Simulation summary

Formula	Symmetry	Theory	Average electron effective mass [mₑ]
SnZnS2	C2	optB88-vdW	0.49